* CdGaSbS (space group Pmn21), temperature: 300: r²SCAN+rVV10 largest eigenvalue of κ_lat (r2SCAN, phonon BTE, T = 300 K) 11.19 W/m-K, lattice contribution to the thermal conductivity at room temperature (directional average, single isotope per element, r2SCAN + BTE) 9.50 W/m-K, four-phonon contribution to the total scattering rate of heat-carrying phonons at room temperature (BTE, r2SCAN) 16.7 %, κ-weighted median phonon MFP (r2SCAN, BTE, 300 K) 204.3 nm, lattice thermal conductivity κa at room temperature from r2SCAN BTE calculations 11.19 W/m-K, b-axis κl at room temperature obtained by solving the BTE with the r²SCAN functional 7.78 W/m-K
* ordered Mg0.5Cd0.5Po (space group R3m, No. 160): r²SCAN+rVV10 largest eigenvalue of κ_lat (r2SCAN, phonon BTE, T = 300 K) 2.70 W/m-K, relative increase in κph at room temperature with all elements monoisotopic (r²SCAN including dispersion forces) 0.3 %
* PbIn2S4 (space group Pnma): r²SCAN+rVV10 largest eigenvalue of κ_lat (r2SCAN, phonon BTE, T = 300 K) 1.04 W/m-K
* AgGaTe3Zn (space group Cm, No. 8): DFT (r2SCAN) largest eigenvalue of κ_lat (r2SCAN, phonon BTE, T = 300 K) 3.49 W/m-K, increase in κL from natural abundance to isotopically pure at room temperature in r2SCAN 0.95 %